Calculated properties

(Li, Si) co-doped layered hexagonal GaN with 8.33% Li and 16.7% Si on the cation sites, layers held flat, zero external stress, random alloy modelled by one Ga₃₆Si₈Li₄N₄₈ SQS by r2SCAN+rVV10 (remark: not checked against measurements) → energy relative to the wurtzite phase 478.1 meV per formula unit